DFT results

Within HSE06 ΔSCF on r²SCAN geometries, N on O's site next to a vacancy of O in α-Al2O3 in R-3c (charge -1, atom: N with 4 Al at 1.82 to 1.88 Å, part of the defect) (remark: such values missed their lab check) is found to have a N 1s XPS chemical shift vs. N on the O site (q = -1) of 0.18 eV.
Within CCSD(T)//ωB97X-D3(BJ), the gas-phase dissociative electron attachment e⁻ + AlCl2(NH2) → AlCl(NH2) + Cl⁻ (remark: not checked against measurements) is found to have a thermochemical threshold Eth(0 K) of 1.58 eV.
Within rev-vdW-DF2, the reaction AlH2(EtCp)* → AlH(EtCp)* + H* on Al/Co-terminated CoAl(110) (remark: this method puts whole depositions too far uphill) is found to have a reaction energy with each species adsorbed separately of -0.02 eV.
The reaction Si-O + HF → Si-F + H-O of one molecule with one Si-O bond in amorphous silicon oxycarbide with 9% C and no H (modelled as Si42C10O64) (at the bond with the lowest transition state found) was studied in PBE0-D3(BJ) on r²SCAN+rVV10 geometries (remark: barely checked against measurements; the glass is a bond-switching model; probably about 0.2 eV too low, to judge by coupled cluster on molecules), where its reaction barrier measured from the molecule's most stable state beside the bond equals 0.42 eV.
the gas-phase protolysis Rh(acac)(cod) + N2H4 → Rh(NH2NH)(cod) + Hacac (Hacac: acetylacetone (enol), acac: acetylacetonate, cod: 1,5-cyclooctadiene) was studied in ωB97M-V//ωB97X-D3(BJ) (remark: this method missed its lab check on activation energies; the saddle lies below the separated products), where its H(TS) − H(separated reactants) at 298 K on the singlet (S = 0) surface equals 66.6 kJ mol⁻¹.
Within DFT-HSE06, interstitial O2 in a-In2O3 (site adjoining a void, optimized at q = 0 to O2 of spin multiplicity 3, one O with no M–O bond, the other with a 2.54 Å bond to In, εF at the CBM, chemical potential set by O2 gas) (remark: a learned potential made the glass; not checked against measurements, and a related check on crystals missed; without dispersion; one site in one model) is found to have an energy of formation for charge state 0 of 1.16 eV, an energy of formation for charge state -1 of 0.78 eV and an energy of formation for charge state -2 of 0.90 eV.
the gas-phase ion-pair formation e⁻ + InMe(nBu) → InMe⁻ + nBu⁺ (rearranged) + e⁻ was studied in CCSD(T)//ωB97X-D3(BJ) (remark: not checked against measurements), where its thermochemical threshold Eth(0 K) equals 7.87 eV.
Within B3LYP-D4/C-PCM, the first transition state in the aqueous cleavage of the Si-O bond of Si(OSiH3)2(CH3)-OSiH3 (a cluster model of a low-k organosilicate) by OH⁻ (3 further explicit waters, etchant at 1 mol/L, associative path; at this point: Si-O forms) is found to have a Si–O distance to the leaving group of 1.654 angstrom, an imag. freq. (abs. value) of 137 cm⁻¹, a bond-forming Si–O distance of 2.401 angstrom and an entering group–reaction centre–leaving group angle of 82 °.
the reaction Sb(OH)3(g) + e⁻ → Sb(OH)2⁺(g) + OH⁻(g) + e⁻ was studied in PBE0-D3(BJ)//ωB97X-D3(BJ) (remark: not checked against measurements), where its thermochemical threshold Eth(0 K) equals 9.57 eV.
Within ωB97M-V without VV10//ωB97X-D3(BJ), gaseous PEt2 (name: diethylphosphorus) (remark: not checked against measurements) is found to have an isotropic static electronic polarizability of 12.1 Å^3.
Within transition-state theory on ωB97M-V//PBE0-D3(BJ), the gas-phase reaction TaCl5 + HF → TaFCl4 + HCl (remark: not checked against measurements; the reactants first form a complex; the barrier from the reactants' complex may be much higher) is found to have a log10(k′/s⁻¹), with k′ the pseudo-first-order rate constant at 100 Pa co-reactant and 200 °C of 3.5, a log10(k′/s⁻¹), with k′ the pseudo-first-order rate constant at 100 Pa co-reactant and 300 °C of 3.4 and a log10(k′/s⁻¹), with k′ the pseudo-first-order rate constant at 100 Pa co-reactant and 400 °C of 3.4.
Within r²SCAN+rVV10, one Pt atom on a free-standing 1H-MoSe2 monolayer with a top-bottom Se vacancy pair at the closest possible separation (remark: this method missed its lab check; the top is a crossing of two electronic states) is found to have an energy of the transition state for crossing the sheet, with the free atom as zero of -4.15 eV, an energy relative to bulk Pt at the transition state for passing through of 1.96 eV and an energy difference between the penetration transition state and an adatom on the pristine sheet, positive if the transition state is higher of -1.16 eV.
the neutral complex [MoO2(C2H4NO2)(OH)(H2O)] in water (distorted octahedral, singlet, ligand bound by 1 O on N and 1 carbonyl O, protonated at amide N; ligand, in any protonation state: acetohydroxamate) was studied in ωB97M-V/SMD//B3LYP-D4 with no outer waters, where its energy of the highest occupied molecular orbital equals -9.483 eV, its lowest unoccupied MO energy (orbital may be spatially diffuse) equals 0.066 eV, its continuum solvation free energy ΔG_solv equals -127.9 kJ mol⁻¹ and its electric dipole moment (μ) equals 14.25 D.
initially bare monoclinic ZrO2(-111), after replacing 3.0 O per nm² by S (1.33 nm² cell) was studied in r²SCAN+rVV10, where its vacuum level shift relative to the unmodified surface, referenced to the electrostatic potential deep in the slab equals 0.94 eV.
Within rev-vdW-DF2//r²SCAN+rVV10, the reaction Mo(NMe2)4 → Mo(NMe2)3* + NMe2* (Mo(NMe2)4 = tetrakis(dimethylamido)molybdenum) on clean TiSi2(001) with the C54 structure (slab cell with a surface area of 1.57 nm²) (remark: r2SCAN+rVV10 missed its lab check on barriers; its electronic state is in doubt; other bonds change too; the slab has a lower form) is found to have an activation energy from the adsorbed state of 0.84 eV and a ΔETS (vs. separated reactants) of -3.43 eV.
Substitutional W on the Ga site (W_Ga) in GaAl7N8 in Cm, no. 8 (ordered phase of the alloy) was studied in r²SCAN with HSE06 band edges, where its highest thermodynamically stable charge state equals 3 e.